Calculated properties

When the gas-phase reaction LuBr3 → LuBr2 + Br is calculated with PBE0-D3(BJ), the R(Lu-Br_LG) in the reactant, LG = leaving group is 2.537 Å, the overall Wiberg-Mayer bond order between the leaving ligand and the rest of the complex is 1.03, the inverse compliance constant of the breaking bond is 177 N/m, the net Bader charge on the leaving group in the reactant is -0.68 e and the D_e to unrelaxed fragments is 452 kJ mol⁻¹.